DFT results

## IrAl (Pm-3m), randomly placed Mg atoms on Al sites, 25.0 per 100 lattice sites, or 50% of the Al sites
DFT-PBEsol results
smallest nearest-neighbour separation between aluminum atoms: 3.00 Å
d_min(Al–Mg): 2.98 Å
d_min(Al–Ir): 2.53 Å
smallest nearest-neighbour separation between magnesium atoms: 2.94 Å
d_min(Mg–Ir): 2.59 Å
smallest nearest-neighbour separation between iridium atoms: 2.85 Å